First-principles data

MnNb2Rh9 (space group P4/mmm, #123) by DFT (r2SCAN) -> elastic modulus c11 386 GPa, elastic modulus c12 181 GPa, elastic modulus c13 182 GPa, elastic modulus c33 384 GPa, elastic modulus c44 174 GPa, elastic modulus c66 183 GPa